- amorphous InGaZnO4 of low density (5.24 g/cm³), Zn atom (with a share of the trapped electrons; neighbours O at 1.97, 2.09 and 2.11 Å; nearest metal Ga at 2.49 Å; 1.76 Å from the defect) at an O vacancy (charge 0; the missing O was bonded to 1 In, 1 Ga and 1 Zn; nearest metals Ga at 1.4 Å, Zn at 1.8 Å, In at 2.2 Å, Zn at 3.0 Å and In at 3.5 Å): HSE06 ΔSCF on r2SCAN geometries (remark: not checked against measurements; a learned potential made the glass) Zn 2p XPS binding energy shift vs. the mean over Zn atoms in the defect-free film -0.23 eV